Simulation summary

According to TASK, Er substituting for Sc in Sc2Co3Ga (R-3m) (1 in 8) (remark: doubtful) has an average DOS within approximately ±0.4 eV of the Fermi level of 0.913 states/eV per atom, a degree of spin polarisation around E_F of -43.46 % and a net μ_spin per cell of 15.94 μB. At the PBEsol level, a neutral Se vacancy (site 2 of 3) in La8Ge3Se5 (R-3m) (32-atom cell) shows an average DOS within approximately ±0.4 eV of the Fermi level of 0.458 states/eV per atom. According to AM05, rhombohedral Ba4Pd4LiAg3Zn4 (R3m, no. 160) has an average DOS within approximately ±0.4 eV of the Fermi level of 0.423 states/eV per atom and an enthalpy of mixing ΔH_mix from the R3m end members BaPdAgZn and BaPdLiZn of -5.040 meV atom⁻¹. At the r2SCAN level, a neutral O-site vacancy (VO) (2-fold site) in tetragonal SrTa2Nb2O6 (P4/mmm, no. 123) (cell size N_atoms = 33) shows an average DOS within approximately ±0.4 eV of the Fermi level of 0.259 states/eV per atom. At the PBEsol level, the neutral Cu self-interstitial (Cu_i) in orthorhombic BaCu2O3 (Cmmm, no. 65) (cell size N_atoms = 36) shows an average DOS within approximately ±0.4 eV of the Fermi level of 0.309 states/eV per atom. According to BLYP, a neutral S-on-Pd antisite defect (SPd) in beta-Mn-type Pd3Ag2S (cell size N_atoms = 24) has an average DOS within approximately ±0.4 eV of the Fermi level of 0.331 states/eV per atom. At the r2SCAN+SOC level, Au incorporated on the Ag sublattice (AuAg) (site 3 of 3) in tetragonal Ag3Cu (P4/nmm, no. 129) (sublattice concentration 1/24) shows an average DOS within approximately ±0.4 eV of the Fermi level of 0.281 states/eV per atom. At the LDA level, monoclinic Sb4As2Te3S (Cm, no. 8) shows an average DOS within approximately ±0.4 eV of the Fermi level of 0.179 states/eV per atom. According to HSE03, hexagonal CeNiZn (P-62m, no. 189) has an average DOS within approximately ±0.4 eV of the Fermi level of 0.922 states/eV per atom. At the r2SCAN level, tetragonal ZrTi2PdO (I4/mcm, no. 140) shows an average DOS within approximately ±0.4 eV of the Fermi level of 0.761 states/eV per atom. According to r2SCAN+SOC, K incorporated on the Sr sublattice (KSr) (14-fold site) in tetragonal Sr3Mg2 (P4/mbm, no. 127) (sublattice concentration 1/24) has an average DOS within approximately ±0.4 eV of the Fermi level of 0.987 states/eV per atom. At the HSE06 level, a neutral Co-on-Y antisite defect (CoY) in tetragonal Y2RuCoSi2 (P-4m2, no. 115) (cell size N_atoms = 24) shows an average DOS within approximately ±0.4 eV of the Fermi level of 0.410 states/eV per atom, a degree of spin polarisation around E_F of -6.47 %, a net μ_spin per cell of 3.719 μB and a largest atomic spin magnetic moment of 2.066 μB.